Computed values

* In2GaPBi2 (space group P3m1, #156): PET-OMat-S (machine-learned potential) shear modulus (Hill average) 17.69 GPa, Young's modulus (Hill average) 45.93 GPa, elastic constant C11 62.87 GPa, elastic constant C12 26.00 GPa, elastic constant C13 22.56 GPa, elastic constant C33 73.88 GPa
* CaMg2P2O8 (space group P-3, #147), on the lattice of SrMg2P2O8: PBEsol (remark: without LO-TO splitting) highest zone-center phonon frequency 1137 cm⁻¹
* In4NAs3 (space group Amm2, #38): LDA calculated band gap 0.00 eV
* In2GaNAs2 (space group I-4m2): r²SCAN formation energy -0.17 eV per atom
* HPbSeCl (space group C2/m, #12): r2SCAN+rVV10 volume 24.3 Å³ per atom
* CuAuGaBO4 (space group I-4, #82): MS1 volume 10.7 Å³ per atom
* C2SbO3 (space group C2/m, #12): HSE06+D3 calculated band gap 3.54 eV
* B3AlN3As (space group Amm2), at 1.5 GPa: OFR2 volume 9.0 Å³ per atom
* Hf2TiRh3 (space group P4/mmm, #123): r2SCAN+SOC density of states within about 0.2 eV of the Fermi level 0.913 states/eV per atom
* MgLaNi2Sb2 (space group P-3m1, #164): r²SCAN formation energy -0.69 eV per atom
* ZnAg6Al (space group P-6m2, #187): HISS calculated band gap 0.00 eV
* Ca2Fe2Ge2C (space group C2/m, #12): r²SCAN lattice constant a 10.67 Å, lattice constant b 4.004 Å, lattice constant c 7.002 Å, density 4.989 g/cm³, mean distance to the nearest neighbour 2.170 Å, β of the conventional cell 129.0 °
* RbKAu2SeS (space group Amm2, #38): PBEsol calculated smallest direct gap 2.030 eV
* Pt2Mo-type VNi2 (space group Immm, #71), +3% uniaxial strain along [001]: PET-OMAD-S (machine-learned potential) lowest optical phonon at the zone centre (negative if imaginary) 191.8 cm⁻¹
* BaSr4O5 (space group C2/m): PBEsol hole mass (harmonic mean over directions) 1.386 m_e, shear modulus (Hill average) 53.46 GPa, Young's modulus (Hill average) 133.6 GPa, Poisson's ratio (Hill average) 0.250, longitudinal speed of sound in a polycrystal 5.479 km/s
* Ba2Nb2O7 (space group C2/m, #12): SevenNet-l3i5 (machine-learned potential) formation energy -2.80 eV per atom
* Mg2CaBN3 (space group P63/mmc), -1.5% biaxial strain in the (0001) plane: SOGGA (remark: without LO-TO splitting) highest zone-center phonon frequency 1727 cm⁻¹
* RbNaTiO3 (space group Cmcm): PBEsol mean electronic relative permittivity 3.417, long-wavelength refractive index (mean over directions) 1.849
* W2InGaO8 (space group Imm2, #44), at 6 GPa: r²SCAN longest distance from O to its first shell of neighbours 2.163 Å, change in volume -2.536 %
* Ti2RuZn (space group P4/mmm, #123): MS1 formation energy -0.53 eV per atom
* BaAuZn3 (space group I4mm): PET-MAD-S 1.6 (machine-learned potential) (remark: without LO-TO splitting) highest zone-center phonon frequency 159 cm⁻¹
* MgCd3S4 (space group Pmm2): LDA volume 23.9 Å³ per atom
* Y2MoAl3 (space group R-3m, #166): r²SCAN resistivity times mean free path, ρλ (along c) 14.83 10⁻¹⁶ Ω m²
* PtZnSi (space group F-43m, #216): r2SCAN+rVV10 density of states within about 0.2 eV of the Fermi level 0.364 states/eV per atom, mean Fermi velocity 10.74 10⁵ m/s, Drude plasma energy (mean over directions) 8.418 eV, resistivity times mean free path, ρλ (mean over directions) 7.768 10⁻¹⁶ Ω m²